DFT-r2SCAN run on LiSrCuF6 (P312, No. 149) finished: other spins edge below the valence band top = 0.44 eV, other spins edge above the conduction band bottom = 5.38 eV
r2SCAN+U run on MnSnMoO6 (P4_2nm, No. 102) finished: other spins edge below the valence band top = 0.92 eV, other spins edge above the conduction band bottom = 1.28 eV
r2SCAN+U run on SrCr2PaO8 (I-4m2, No. 119) finished: other spins edge below the valence band top = 0.12 eV, other spins edge above the conduction band bottom = 0.75 eV
r2SCAN+rVV10 run on CsRbNbCl6 (P-31c, No. 163) finished: other spins edge below the valence band top = 2.47 eV, other spins edge above the conduction band bottom = 0.43 eV
r2SCAN+U+rVV10 run on PuTiBr6 (C2/m, No. 12) finished: other spins edge below the valence band top = 1.43 eV, other spins edge above the conduction band bottom = 0.84 eV
r2SCAN+U run on K3Na3NiF8 (R-3m) finished: other spins edge below the valence band top = 0.08 eV, other spins edge above the conduction band bottom = 0.01 eV
r2SCAN+U+rVV10 run on vanadyl molybdate (P1, No. 1) finished: other spins edge below the valence band top = 1.58 eV, other spins edge above the conduction band bottom = 0.13 eV
r2SCAN+U+rVV10 run on TlCuMn2Cl8 (P-3, No. 147) finished: other spins edge below the valence band top = 0.51 eV, other spins edge above the conduction band bottom = 3.85 eV
r2SCAN+U+rVV10 run on TlMoH2Br8 (P-1, No. 2) finished: other spins edge below the valence band top = 0.48 eV, other spins edge above the conduction band bottom = 1.65 eV
DFT-r2SCAN run on NpP2BrO8 (P-1) finished: other spins edge below the valence band top = 0.07 eV, other spins edge above the conduction band bottom = 0.72 eV
r2SCAN+U run on MgV2O4 (P1, No. 1) finished: other spins edge below the valence band top = 0.10 eV, other spins edge above the conduction band bottom = 0.02 eV
DFT-r2SCAN run on Y6ReO12 (R-3, No. 148) finished: other spins edge below the valence band top = 1.89 eV, other spins edge above the conduction band bottom = 0.33 eV
r2SCAN+U run on SrCuCr2O8 (P-1) finished: other spins edge below the valence band top = 0.10 eV, other spins edge above the conduction band bottom = 0.71 eV
r2SCAN+U+rVV10 run on CuCoBr4 (I-4, No. 82) finished: other spins edge below the valence band top = 0.14 eV, other spins edge above the conduction band bottom = 2.07 eV
DFT-r2SCAN run on PbYbF5 (C2/c, No. 15) finished: other spins edge below the valence band top = 0.53 eV, other spins edge above the conduction band bottom = 3.88 eV
r2SCAN+U run on Tb2CuGe4O12 (P-1, No. 2) finished: other spins edge below the valence band top = 0.18 eV, other spins edge above the conduction band bottom = 1.11 eV